Relaxed structures from a DFT study of the reaction SiHCl3* → SiCl3* + H* on Si-terminated tetragonal WSi2(112) precovered with 6.4 Br per nm²

They can include metastable forms and reference structures, such as a clean host or a free molecule. Learned potentials proposed many of the starting structures, and made any amorphous part.

A slab (Br8Si60W24), relaxed in rev-vdW-DF2 with the first 48 atoms held:
92
Lattice="12.8777 0 0 -3.2607 9.6582 0 0 0 27.5" pbc="T T F"
Si 3.079 3.092 6
Si 9.518 3.092 6
Si -0.154 6.311 6
Si 6.285 6.311 6
Si 3.051 9.531 6
Si 9.49 9.531 6
Si 5.51 2.3 6.67
Si 11.949 2.3 6.67
Si 2.276 5.519 6.67
Si 8.715 5.519 6.67
Si -0.957 8.739 6.67
Si 5.482 8.739 6.67
W 1.479 1.485 7.322
W 7.918 1.485 7.322
W 4.685 4.705 7.322
W 11.124 4.705 7.322
W 1.451 7.924 7.322
W 7.89 7.924 7.322
Si 3.887 0.671 7.973
Si 10.326 0.671 7.973
Si 0.654 3.89 7.973
Si 7.093 3.89 7.973
Si 3.86 7.109 7.973
Si 10.299 7.109 7.973
Si 3.085 3.098 8.643
Si 9.524 3.098 8.643
Si -0.148 6.317 8.643
Si 6.29 6.317 8.643
Si 3.057 9.537 8.643
Si 9.496 9.537 8.643
W 5.493 2.283 9.294
W 11.932 2.283 9.294
W 2.26 5.503 9.294
W 8.699 5.503 9.294
W -0.973 8.722 9.294
W 5.465 8.722 9.294
Si 1.462 1.468 9.946
Si 7.901 1.468 9.946
Si 4.668 4.688 9.946
Si 11.107 4.688 9.946
Si 1.435 7.907 9.946
Si 7.874 7.907 9.946
Si 3.893 0.676 10.616
Si 10.332 0.676 10.616
Si 0.66 3.896 10.616
Si 7.099 3.896 10.616
Si 3.866 7.115 10.616
Si 10.304 7.115 10.616
W 3.078 3.076 11.262
W 9.5 3.081 11.266
W -0.147 6.314 11.265
W 6.291 6.298 11.252
W 3.035 9.538 11.26
W 9.491 9.529 11.29
Si 5.444 2.34 11.879
Si 2.294 5.512 11.885
Si 8.696 5.511 11.882
Si -0.96 8.746 11.878
Si 5.448 8.729 11.906
Si 11.96 2.268 12.043
Si 8.027 1.42 12.614
Si 1.474 7.938 12.635
Si 1.472 1.476 12.735
Si 11.138 4.661 12.697
Si 4.678 4.673 12.829
Si 7.894 7.884 12.77
W 10.323 7.11 13.148
W 10.339 0.657 13.202
W 7.138 3.946 13.21
W 0.713 3.964 13.177
W 3.877 7.148 13.161
W 3.909 0.623 13.274
Si 3.025 3.184 13.845
Si -0.12 6.259 13.826
Si 6.278 6.259 13.819
Si 9.575 3.016 13.86
Si 9.669 9.444 13.874
Si 6.188 1.622 14.048
Si 9.085 5.349 14.36
Si 2.489 5.527 14.516
Si -0.725 8.443 14.51
Si 5.782 8.528 14.522
Si 2.757 8.992 14.532
Si 11.588 1.21 15.224
Br -0.127 3.239 15.582
Br 3.32 1.788 15.713
Br 6.647 3.167 15.848
Br 5.849 7.973 16.734
Br -1.143 8.312 16.742
Br 2.496 5.309 16.775
Br 2.441 8.99 16.785
Br 11.573 0.692 17.397
